Relaxed structures from a DFT study of these cases:
- a layer of atomic O on the Ru(10-11) surface; 15.1 O atoms/nm²
- subsurface interstitial O under the Ru(10-11) surface
- inward diffusion of O at the Ru(10-11) surface
- outward diffusion of O at the Ru(10-11) surface
- the transition state for diffusion of O into the Ru(10-11) surface

They can include metastable forms, forms that only their symmetry keeps from distorting, and reference structures, such as a clean host or a free molecule. Many lattices were held, and may come from another functional. Learned potentials proposed many of the starting structures, and made any amorphous part.

A slab (10 O and 60 Ru atoms), relaxed in rev-vdW-DF2 with the first 20 atoms held:
70
Lattice="8.3445 0 0 -2.6488 7.9129 0 0 0 24.1" pbc="T T F"
Ru 7.756 1.501 5.5
Ru 5.557 3.083 5.5
Ru 3.358 4.666 5.5
Ru 1.16 6.248 5.5
Ru -1.039 7.831 5.5
Ru 4.023 0.952 5.843
Ru 1.825 2.535 5.843
Ru -0.374 4.117 5.843
Ru 5.772 5.7 5.843
Ru 3.573 7.283 5.843
Ru 5.997 1.376 7.556
Ru 3.798 2.958 7.556
Ru 1.6 4.541 7.556
Ru -0.599 6.123 7.556
Ru 5.547 7.706 7.556
Ru 2.264 0.827 7.899
Ru 0.066 2.41 7.899
Ru 6.212 3.992 7.899
Ru 4.013 5.575 7.899
Ru 1.814 7.158 7.899
Ru -0.169 4.402 9.543
Ru 4.23 1.263 9.633
Ru 2.045 2.828 9.625
Ru 5.978 6 9.633
Ru 3.803 7.578 9.634
Ru 0.523 0.694 9.964
Ru 6.655 2.293 9.968
Ru 4.44 3.881 9.973
Ru 2.252 5.443 9.96
Ru 0.05 7.027 9.959
Ru 2.135 7.605 11.61
Ru 2.493 1.129 11.696
Ru 0.3 2.651 11.673
Ru 6.358 4.282 11.692
Ru 4.227 5.897 11.716
Ru 0.351 5.122 11.864
Ru 7.136 0.596 12.053
Ru 4.879 2.201 12.059
Ru 2.704 3.771 12.063
Ru -1.687 6.904 12.067
O 1.322 6.395 12.894
Ru 0.738 1.045 13.746
Ru 6.88 2.587 13.742
Ru 4.749 4.215 13.799
Ru 0.209 7.509 14.005
Ru 3.162 2.13 14.14
Ru 0.933 3.61 14.07
Ru -1.218 5.231 14.108
Ru 2.676 5.663 14.065
Ru 4.948 6.815 14.14
Ru 5.364 0.457 14.159
Ru 7.343 0.931 15.823
Ru 5.228 2.583 15.814
Ru -1.417 7.37 15.919
Ru 1.367 2.07 16.074
Ru -0.699 3.527 16.06
Ru 3.026 3.991 16.147
Ru 5.524 5.289 16.232
Ru 0.584 5.738 16.155
Ru 3.726 0.594 16.306
Ru 3.184 6.713 16.402
O 0.417 0.71 17.206
O 6.629 2.197 17.174
O 2.811 2.182 17.307
O 4.644 3.843 17.258
O -0.986 4.932 17.288
O -0.025 7.201 17.342
O 2.089 5.242 17.387
O 5.074 0.118 17.58
O 4.675 6.402 17.567

A slab (10 O and 60 Ru atoms), relaxed in rev-vdW-DF2 with the first 20 atoms held:
70
Lattice="8.3445 0 0 -2.6488 7.9129 0 0 0 24.1" pbc="T T F"
Ru 7.756 1.501 5.5
Ru 5.557 3.083 5.5
Ru 3.358 4.666 5.5
Ru 1.16 6.248 5.5
Ru -1.039 7.831 5.5
Ru 4.023 0.952 5.843
Ru 1.825 2.535 5.843
Ru -0.374 4.117 5.843
Ru 5.772 5.7 5.843
Ru 3.573 7.283 5.843
Ru 5.997 1.376 7.556
Ru 3.798 2.958 7.556
Ru 1.6 4.541 7.556
Ru -0.599 6.123 7.556
Ru 5.547 7.706 7.556
Ru 2.264 0.827 7.899
Ru 0.066 2.41 7.899
Ru 6.212 3.992 7.899
Ru 4.013 5.575 7.899
Ru 1.814 7.158 7.899
Ru 4.239 1.25 9.622
Ru 2.039 2.832 9.608
Ru -0.165 4.413 9.616
Ru 5.987 6 9.612
Ru 3.79 7.579 9.626
Ru 0.505 0.701 9.956
Ru 6.65 2.288 9.963
Ru 4.449 3.868 9.96
Ru 2.254 5.447 9.965
Ru 0.06 7.032 9.959
Ru 2.478 1.108 11.672
Ru 0.283 2.716 11.662
Ru 6.414 4.284 11.676
Ru 4.222 5.872 11.683
Ru 2.041 7.459 11.662
Ru 7.093 0.589 12.03
Ru 4.876 2.153 12.034
Ru 2.706 3.726 12.003
Ru 0.499 5.341 11.986
Ru -1.714 6.892 12.007
Ru 0.717 1.006 13.699
Ru 6.855 2.575 13.729
Ru 2.543 5.693 13.748
Ru 4.671 4.173 13.796
Ru 0.218 7.375 13.753
Ru 5.308 0.401 14.078
Ru 3.119 2.015 14.069
Ru 0.931 3.604 14.065
Ru -1.288 5.212 14.087
Ru 4.873 6.75 14.09
O 0.753 5.577 14.779
Ru 7.26 0.909 15.727
Ru 5.167 2.476 15.763
Ru -1.504 7.362 15.828
Ru 1.27 2 16.022
Ru 3.044 3.812 15.988
Ru -0.795 3.501 16.147
Ru 5.442 5.235 16.236
Ru 3.149 6.681 16.232
Ru 3.599 0.432 16.258
Ru 0.343 5.678 16.768
O 0.272 0.648 17.135
O 6.536 2.082 17.138
O 2.747 2.155 17.202
O 4.581 3.748 17.208
O 2.069 5.091 17.194
O -1.274 4.825 17.513
O 4.543 6.334 17.507
O -0.311 7.299 17.482
O 2.328 7.885 17.494
